Calculated properties

Task: estimate the PBE result for monoclinic ZrRbCsBr3I3 (C2) (remark: doubtful).
Answer: me* 1.41 mₑ

Q: What does GLLB-SC give for matlockite-type BaFCl?
A: The me* is 0.57 mₑ.

Q: What does PBEsol give for wurtzite-derived ZnSiN2 (under an applied pressure of 10 GPa)?
A: The me* is 0.36 mₑ.

Q: What does PBE give for a two-dimensional (2D) nanosheet of ordered WSe1.5S0.5?
A: The me* is 0.36 mₑ.

Task: estimate the PBE result for tetragonal SnTiBa2O6 (P4/mmm) (under an applied pressure of 3 GPa) (remark: doubtful).
Answer: me* 0.69 mₑ

Q: What does GLLB-SC give for orthorhombic ordered Ge0.5Si0.5O2 (Cmmm) (uniaxial [100] strain of +0.8%)?
A: The me* is 0.39 mₑ.

Q: What does PBEsol give for orthorhombic ZnMg5O6 (Cmmm) (under an applied pressure of 8 GPa)?
A: The me* is 0.34 mₑ.

Q: What does LDA give for a two-dimensional (2D) nanosheet of ordered AlSe0.5S0.5?
A: The me* is 0.52 mₑ.